Computed values

post-perovskite NaZnF3 (Cmcm), neutral Zn-on-Na antisite, 30-atom cell, from the pure elements by SevenNet-l3i5 (machine-learned potential) -> energy of formation 3.22 eV
InPtV6 (Pm-3, cubic), Au substitutional on Pt (Au_Pt), 1-in-4 replacement by SCAN+rVV10 (remark: doubtful: it includes the strain energy of another functional's geometry) -> energy of substitution 1.64 eV
Y3Ru2Ni (P4/mmm), (101) surface, 9.6 Å film by LDA (VWN) -> electronic density of states near the Fermi level (within about 0.2 eV) 0.731 states/eV per atom
Cd3Zn3SeSTe4 (Cm, monoclinic) by SG4 (remark: doubtful: it includes the strain energy of another functional's geometry) -> E_f -0.39 eV/atom
In2MnZnF6 (Fm-3m), Cd substituting for Zn, 1 in 4 by HISS (remark: doubtful: the cells may differ in a second way, such as a distortion that only some of them made, so their differences needn't come from the stated change) -> calculated maximum bandgap in the neighbourhood of the Fermi energy 3.738 eV, calculated energy separation between the highest filled and lowest empty states 3.738 eV
InGeTe3 (P-31m, trigonal), isolated sheet, layer count 1 by r2SCAN+D3(BJ) (remark: doubtful) -> reciprocal of the direction-averaged inverse hole effective mass 0.276 m_e
(110)-oriented RhMoZr2 surface (Fm-3m, cubic), slab thickness = 4.6 Å by rev-vdW-DF2 (remark: doubtful: the average over energy may be far from the value at the Fermi level itself, and can even change the other way) -> electronic density of states near the Fermi level (within about 0.2 eV) 1.036 states/eV per atom
(001)-oriented Bi2Sn2Ca surface (Cmcm, orthorhombic), slab thickness = 9.2 Å by DFT-HSE06 -> electronic density of states near the Fermi level (within about 0.2 eV) 0.374 states/eV per atom